DFT results

rev-vdW-DF2 on r2SCAN+rVV10 geometries run on amorphous Hf2Si2O5N2 network, reaction Hf-O + NH3 → Hf-NH2 + H-O of one molecule with one Hf-O bond, single site chosen for a low-energy product: bond length 1.96 Å, Hf under attack with 6 O neighbors, departing O with 2 Hf neighbors and a bond angle of 147° (remark: not checked against measurements; a learned potential made the glass; other bonds change too; the search is unsure in glasses with a metal) finished: energy of the unreacted molecule adjacent to the bond vs. the isolated molecule and guest-free glass = -1.25 eV
rev-vdW-DF2 on r2SCAN+rVV10 geometries run on amorphous Y2Si2O7 network, reaction Y-O + NH3 → Y-NH2 + H-O of one molecule with one Y-O bond, one 2.26 Å Y–O bond picked for a low transition state and a low product, attacked Y bonded to 8 O, leaving O bonded to 1 Si and 2 Y at 98° and 141° to the bond (remark: not checked against measurements; a learned potential made the glass; other bonds change too; the search is unsure in glasses with a metal) finished: energy of the unreacted molecule adjacent to the bond vs. the isolated molecule and guest-free glass = -0.60 eV
r2SCAN+rVV10 run on SiOₓ (amorphous, x = 1.75, cell formula Si40O70), reaction Si-Si + HBr → Si-Br + H-Si of one molecule with one Si-Si bond, breaking one 2.37 Å bond picked to give a low-energy transition state, where the target Si bonds to 3 O and 1 Si and the outgoing Si to 3 O and 1 Si, making angles of 107°, 110° and 112° with the bond being broken (remark: not checked against measurements; the glass is a bond-switching model) finished: energy of the unreacted molecule adjacent to the bond vs. the isolated molecule and guest-free glass = -0.18 eV
rev-vdW-DF2 on r2SCAN+rVV10 geometries run on amorphous LaAlO3 network, reaction Al-O + CH3OH → Al-OCH3 + H-O of one molecule with one Al-O bond, one reaction site chosen for a low transition state: 1.72 Å bond, attacked Al 4-fold coordinated by O, leaving O linked to 1 Al and 2 La, making angles of 103° and 143° with the bond (remark: not checked against measurements; a learned potential made the glass; other bonds change too; the search is unsure in glasses with a metal) finished: energy of the unreacted molecule adjacent to the bond vs. the isolated molecule and guest-free glass = 0.32 eV